compound & symmetry & system & functional & remark & result \\
\hline
1T-titanium ditelluride & - & dilute Al impurity & r²SCAN+rVV10 & it replaces Ti & enthalpy of solution at saturation 0.62 eV; solute-induced volume change 5.6 Å³ per solute atom \\
K3Ge(OH)S3·H2O & P-1 & F on S's site, site 2i at 0.16 0.89 0.74 & r²SCAN with HSE06 band edges & - & zero-phonon line for hole capture in charge state -1 2.32 eV; relaxation energy for hole capture in charge state -1 1.15 eV; average vibrational quantum for hole capture by a center of charge -1 57 meV; lower limit of the Huang-Rhys parameter for hole capture at q = -1 20.3; classical barrier for nonradiative hole capture in charge state -1 0.30 eV; E$_{em}$ (radiative h⁺ capture, initial charge -1) 1.17 eV \\
BaNb2O6 & C2221 & O vacancy, site 8c at -0.0 0.16 0.61 & DD-RSH-CAM & further charges may be stable; The perfect crystal gains by a distortion that a defect or a carrier set off in another calculation, so it is probably unstable at 0 K, and these numbers are for the undistorted form & E(+2/+1) - E$_{VBM}$ 4.75 eV; E$_{CBM}$ - E(+2/+1) 0.72 eV \\
Zn$_{3}$P$_{2}$S$_{8}$ & No. 118 & substitutional iron impurity at the zinc site, 4h position, fractional coordinates 0, 0.5, 0.02, optimal growth conditions for forming this defect & r²SCAN with HSE06 band edges & further charges may be stable & E$_{f}$(q = +1, E$_{F}$ = E$_{VBM}$) -0.36 eV; E$_{f}$(q = 0, E$_{F}$ = E$_{VBM}$) 0.34 eV; E$_{f}$(q = -1, E$_{F}$ = E$_{VBM}$) 2.80 eV; E$_{f}$(q = -2, E$_{F}$ = E$_{VBM}$) 6.20 eV; E$_{f}$(q = -3, E$_{F}$ = E$_{VBM}$) 9.56 eV; E$_{f}$(q = -4, E$_{F}$ = E$_{VBM}$) 13.38 eV \\
Sr$_{3}$BN$_{3}$ & No. 123 & substitutional carbon impurity at the nitrogen site, 2g site at (0, 0, 0.34), under growth conditions most favorable to the defect & r²SCAN with HSE06 band edges & - & formation energy for E$_{F}$ in the middle of the band gap 1.40 eV \\
zinc-blende manganese(II) selenide & - & (100) face, top layer a half layer of Mn, then Se & r2SCAN & - & occupied surface-state energy relative to the VBM 1.02 eV; mean in-plane tensile surface stress -1.0 N/m \\
mercury cadmium telluride (HgCd$_{7}$Te$_{8}$) & No. 216 & - & r²SCAN+rVV10 & - & cell volume per atom 35 Å^3/atom \\
magnesium tin oxide (Mg$_{6}$SnO$_{8}$) & No. 225 & substitutional aluminum impurity at the tin site & r²SCAN with HSE06 band edges & further charges may be stable; The perfect crystal gains by a distortion that a defect or a carrier set off in another calculation, so it is probably unstable at 0 K, and these numbers are for the undistorted form & PL band width W(300 K) for electron capture by the 0 state 0.80 eV \\